Simulation summary

According to r²SCAN+D3(BJ)-ATM, the (11-20) surface of Ti2CN (R-3m) (9.0 Å film) has a surface energy of 3.75 J/m².
According to PBEsol, a (111) slab of cubic SrF2 (Fm-3m, No. 225) (16.9 Å thick) (remark: doubtful: it includes the strain energy of another functional's geometry) has a surface energy of 0.41 J/m². Experiment gives it a surface energy of 0.356 J/m² (single crystal, (111) face, cleavage).
At the PBEsol level, the (110) surface of NbSb2 (C2/m) (13.4 Å film) shows a surface energy of 1.28 J/m².
According to SevenNet-0 (machine-learned potential), a (111) slab of cubic BaF2 (10.9 Å thick) has a surface energy of 0.30 J/m². When it is measured, the surface energy is 0.28 J/m² ((111) face, cleavage).